* bare W(110), Si2Cl6 adsorbed on a full inhibitor layer of butanethiol (bound by BuSH → C4H9S* + ½ H2; 6.1 per nm²), less one molecule per cell,, 1.48 nm² cell: transition-state theory on r²SCAN+rVV10 (remark: not checked against measurements; the reference layer relaxed to a lower form; with estimated vibrations) common logarithm of k$_{des}$ in s⁻¹ for the molecularly adsorbed species leaving intact at 250 °C 12.9
* clean Cu(111), bis(cyclopentadienyl)dimethylhafnium adsorbed on a full inhibitor layer of acetylacetone (enol) (bound by Hacac → C5H7O2* + ½ H2; 2.7 per nm²), 1.48 nm² surface unit cell: rev-vdW-DF2//r²SCAN+rVV10 (remark: not checked against measurements) energy of molecular adsorption, with negative values meaning bound -0.59 eV
* bare TiN(100), reaction Mo(CO)6 → Mo(CO)5* + CO* at a full inhibitor layer of benzenethiol (bound by PhSH → C6H5S* + ½ H2; 2.8 per nm²), 1.78 nm² cell: optB88-vdW//r²SCAN+rVV10 (remark: not checked against measurements; from a constrained structure, not a true saddle; its electronic state is in doubt; the inhibitors move aside, over an unknown barrier) barrier height measured from the adsorbed state 1.39 eV
* amorphous MoO3 with 4.1 OH per nm² (a model of molybdenum's native oxide), bis(ethylcyclopentadienyl)ruthenium adsorbed on a full inhibitor layer of butanethiol (bound by BuSH + OH* → C4H9S* + H2O; 4.1 per nm²), less one molecule per cell,, 1.46 nm² cell: transition-state theory on rev-vdW-DF2//r²SCAN+rVV10 (remark: not checked against measurements; one patch of a glass that a learned potential made; with estimated vibrations) activation energy for molecular desorption from the Arrhenius equation at 250 °C 0.78 eV, common logarithm of k$_{des}$ in s⁻¹ for the molecularly adsorbed species leaving intact at 150 °C 9.0, common logarithm of k$_{des}$ in s⁻¹ for the molecularly adsorbed species leaving intact at 250 °C 10.8, common logarithm of k$_{des}$ in s⁻¹ for the molecularly adsorbed species leaving intact at 350 °C 12.0
* amorphous SiO$_{2}$ surface with an OH density of 4.1 nm⁻², MoCl5 adsorbed on a full inhibitor layer of phenol (bound by phenol + OH* → C6H5O* + H2O; 4.1 per nm²), less one molecule per cell,, 1.45 nm² surface unit cell: r²SCAN+rVV10 (remark: not checked against measurements; one patch of a glass that a learned potential made; the slab has a lower form) energy of molecular adsorption, with negative values meaning bound -0.73 eV
* HfO$_{2}$(-111) (monoclinic, hydroxylated, terminal OH 2.3/nm², bridging OH 2.3/nm²), reaction O-[C3H9Si]* + Hf(NMe2)4 → O-Hf(NMe2)3* + [C3H9Si]NMe2 (Hf(NMe2)4 = tetrakis(dimethylamido)hafnium) at a full inhibitor layer of (dimethylamino)trimethylsilane (bound by SiMe3(NMe2) + H* → SiC3H9* + C2H7N; 3.1 per nm²), 1.31 nm² surface unit cell: ωB97M-V//r²SCAN+rVV10 (remark: not checked against measurements; from a constrained structure, not a true saddle) transition-state energy referenced to the reactants at infinite separation 2.40 eV, barrier height measured from the adsorbed state 3.16 eV
* hydroxylated m-ZrO$_{2}$(-111) surface (4.5 bridging OH/nm²), reaction MoCl5 → MoCl4* + Cl* at a full inhibitor layer of trimethoxy(propyl)silane (bound by Si(nPr)(OMe)3 + H* → SiC5H13O2* + CH4O; 2.3 per nm²), less one molecule per cell,, 1.33 nm² surface unit cell: rev-vdW-DF2//r²SCAN+rVV10 (remark: not checked against measurements; in the adsorbed product the ligand only bridges to the surface; other bonds change too) reaction energy from the separated reactants to the adsorbed products -2.73 eV
* clean Co(0001), reaction [C4H10O3P]* + HfCl4 → Cl* + [C4H10O3P]HfCl3* at a full inhibitor layer of butylphosphonic acid (bound by BuPO3H2 → PC4H10O3* + ½ H2; 5.4 per nm²), less one molecule per cell,, 10 Pa gas pressure, 1.47 nm² cell: transition-state theory on rev-vdW-DF2//r²SCAN+rVV10 (remark: not checked against measurements; from a constrained structure, not a true saddle; the product can fall back, so it assumes a further step that takes 1 s; the top may be a constrained point on the way into the layer; with estimated vibrations) log10 of the net rate per site in s⁻¹ at 150 °C, ignoring competing reactions -6.0, log10 of the net rate per site in s⁻¹ at 250 °C, ignoring competing reactions -5.1, log10 of the net rate per site in s⁻¹ at 350 °C, ignoring competing reactions -5.8
* bare Ru(0001), tricarbonyl(trimethylenemethane)ruthenium adsorbed on a full inhibitor layer of p-toluidine (bound by toluidine → C7H8N* + ½ H2; 1.9 per nm²), less one molecule per cell,, 1.57 nm² cell: r²SCAN+rVV10 (remark: not checked against measurements) energy of molecular adsorption, with negative values meaning bound -4.01 eV
* bare cubic-phase TaN(100) with a distortion, bis(acetylacetonato)dioxomolybdenum adsorbed, 10 Pa gas pressure, 1.54 nm² cell: transition-state theory on r²SCAN+rVV10 (remark: not checked against measurements; a structure isn't fully relaxed; crowded by its periodic images; the adsorbed molecule has a nearly broken bond; the ideal slab's distortion is peculiar to this cell) log10(equilibrium coverage) of the molecularly adsorbed species at 250 °C, as a fraction of sites and with reactions neglected 0.0
* clean Pt(111), bis(acetylacetonato)dioxomolybdenum adsorbed, 10 Pa gas pressure, 1.67 nm² cell: transition-state theory on optB88-vdW//r²SCAN+rVV10 (remark: not checked against measurements; its electronic state is in doubt) log10(equilibrium coverage) of the molecularly adsorbed species at 250 °C, as a fraction of sites and with reactions neglected -2.8
* w-CoO(0001) with a bridging OH density of 5.7 × 10¹⁴ cm⁻² (Co native oxide model), reaction MoO2Br2 → MoO2Br* + Br* (with one of the surface's O pulled off it and onto the Mo in the product's settled form), 1.40 nm² surface unit cell: HSE06-D3(BJ)//r²SCAN+rVV10 (remark: r2SCAN+rVV10 missed its lab check on barriers; a lower path may exist; an unconfirmed saddle) transition-state energy referenced to the reactants at infinite separation -2.16 eV
* Si(100)-(2×1), with one NH2 and one H on each dimer, and every NH2 on the same side of the row, Mo(CO)6 adsorbed, 1.18 nm² cell, gas at 10 Pa: transition-state theory on r²SCAN+rVV10 (remark: not checked against measurements) log10(equilibrium coverage) of the molecularly adsorbed species at 250 °C, as a fraction of sites and with reactions neglected -9.2
* Ge(100)-(2×1):H with one H per dimer atom, reaction MoO2Cl2 → MoO2Cl2* (in which the surface's Ge-Ge bond parts), 10 Pa gas pressure, 1.28 nm² cell: transition-state theory on r²SCAN+rVV10 (remark: this method missed its lab check on sticking probabilities; the product can fall back, so it assumes a further step that takes 1 s; with estimated vibrations) log10 of the net rate per site in s⁻¹ at 150 °C, ignoring competing reactions -12.3, log10 of the net rate per site in s⁻¹ at 250 °C, ignoring competing reactions -10.1, log10 of the net rate per site in s⁻¹ at 350 °C, ignoring competing reactions -10.0, log10 of the net rate per site in s⁻¹ at 450 °C, ignoring competing reactions -10.4
* β-Si3N4(0001) with 6.0 OH and 6.0 NH per nm², carrying the product of O-H* + Ru(PhEt)(Et-chd) → O-Ru(PhEt)(Et-chd·H)*, reaction Ru(PhEt)(Et-chd·H)* + H2 → RuH(PhEt)(Et-chd·H)* + H* (with that H on an atom that held the fragment), 1.50 nm² cell: r²SCAN+rVV10 (remark: not checked against measurements; a lower path may exist; the slab has a lower form) barrier height measured from the adsorbed state 0.85 eV, transition-state energy referenced to the reactants at infinite separation 0.77 eV
* hydroxylated rutile SnO2(110), with 4.7 terminal OH and 4.7 bridging OH per nm², reaction O-[C3H9Si]* + Hf(NMe2)4 → O-Hf(NMe2)3* + [C3H9Si]NMe2 (Hf(NMe2)4 = tetrakis(dimethylamido)hafnium) at a full inhibitor layer of (dimethylamino)trimethylsilane (bound by SiMe3(NMe2) + H* → SiC3H9* + C2H7N; 2.3 per nm²), less one molecule per cell,, 1.29 nm² cell, gas at 10 Pa: transition-state theory on HSE06-D3(BJ)//r²SCAN+rVV10 (remark: not checked against measurements; from a constrained structure, not a true saddle; other bonds change too; sensitive to the slab's thickness; with estimated vibrations) log k (base 10, k in s⁻¹) for the surface reaction from the adsorbed state at 250 °C -20.5
* amorphous Al$_{2}$O$_{3}$ surface with an OH density of 7.2 nm⁻², bis(acetylacetonato)dioxomolybdenum adsorbed on a full inhibitor layer of bis(dimethylamino)dimethylsilane (bound by SiMe2(NMe2)2 + H* → SiC4H12N* + C2H7N; 1.8 per nm²), 10 Pa gas pressure, 1.11 nm² cell: transition-state theory on r²SCAN+rVV10 (remark: not checked against measurements; crowded by its periodic images; one patch of a glass that a learned potential made; the slab has a lower form; with estimated vibrations) log10(equilibrium coverage) of the molecularly adsorbed species at 250 °C, as a fraction of sites and with reactions neglected -8.0
* clean Mo(110), MoF6 adsorbed on a full inhibitor layer of (dimethylamino)trimethylsilane (bound by SiMe3(NMe2) → SiC5H14N* + ½ H2; 2.0 per nm²), 1.54 nm² surface unit cell: optB88-vdW//r²SCAN+rVV10 (remark: not checked against measurements) energy of molecular adsorption, with negative values meaning bound -2.30 eV
* hydroxylated hexagonal La$_{2}$O$_{3}$(0001) (10.0 OH/nm²), reaction [C4H9S]* + MoO2Cl2 → Cl* + [C4H9S]MoO2Cl at a full inhibitor layer of butanethiol (bound by BuSH + OH* → C4H9S* + H2O; 5.8 per nm²), 10 Pa gas pressure, 1.20 nm² cell: transition-state theory on optB88-vdW//r²SCAN+rVV10 (remark: not checked against measurements; from a constrained structure, not a true saddle; in the adsorbed product the ligand only bridges to the surface; other bonds change too; the constraint may raise the top; the slab has a lower form; the surface has many forms, and lower ones may exist; with estimated vibrations) log10 of the net rate per site in s⁻¹ at 250 °C, ignoring competing reactions -13.1, log10 of the net rate per site in s⁻¹ at 400 °C, ignoring competing reactions -10.5, log10 of the net rate per site in s⁻¹ at 550 °C, ignoring competing reactions -8.8
* clean Rh(111), reaction [C5H14NSi]* + HfCl4 → Cl* + [C5H14NSi]HfCl3* at a full inhibitor layer of (dimethylamino)trimethylsilane (bound by SiMe3(NMe2) → SiC5H14N* + ½ H2; 2.0 per nm²), 10 Pa gas pressure, 0.99 nm² cell: transition-state theory on r²SCAN+rVV10 (remark: not checked against measurements; r2SCAN+rVV10's magnetism here may be an artefact; with estimated vibrations) log10 of the attempt frequency for reaction from the adsorbed state in s⁻¹ at 250 °C 12.1, log k (base 10, k in s⁻¹) for the surface reaction from the adsorbed state at 250 °C 2.2